Simulation summary

1. Ba6CoSc2Ta3O18 (#166): r²SCAN+rVV10 magnetization M 0.0 Bohr magnetons per atom
2. beta-B2O3, neutral O vacancy (V_{O}): r²SCAN with the RPA's correction RPA-corrected E_vac (most electronegative element) 6.26 eV
3. Li4Ca3O5 (#166): r2SCAN meta-GGA shear modulus 77 GPa, E 185 GPa
4. Lu2WO6 (P2/c), temperature: 300: r2SCAN meta-GGA LTC in the direction of easiest heat flow at room temperature from the phonon Boltzmann equation at the r2SCAN level 5.75 W m-1 K-1, direction-averaged phonon thermal conductivity of the isotopically pure crystal at room temperature from the Boltzmann transport equation with r2SCAN 5.24 W m-1 K-1, 4-phonon to total scattering rate ratio for heat-carrying modes (phonon BTE, r2SCAN, 300 K) 4.5 %, Λ50 at room temperature (phonon BTE, r2SCAN) 59.2 nm, r2SCAN-BTE κl ∥ a at room temperature 4.97 W m-1 K-1, κ_lat,b (300 K, BTE, r2SCAN) 5.75 W m-1 K-1